DFT results

compound  system  method  remark  result
a-InGaZnO (In:Ga:Zn = 3:1:1)  Zn atom (bonded to 3 O; to 4 O without the defect; 2.00 Å from the defect) at an O vacancy (charge 0; the missing O was bonded to 1 In and 3 Zn; nearest metals In at 1.2 Å, Zn at 2.0 Å, Zn at 2.4 Å, Zn at 2.8 Å and Zn at 3.3 Å)  LAK on r2SCAN geometries  such values missed their lab check; a learned potential made the glass  quadrupole coupling C_Q of ⁶⁷Zn 20.6 MHz
wurtzite AlN with In on 8.33% of the cation sites and Lu on 8.33% of the cation sites  stress-free, one quasi-random Al40In4Lu4N48 cell  PBEsol  -  longitudinal sound speed along c at open circuit 8.61 km/s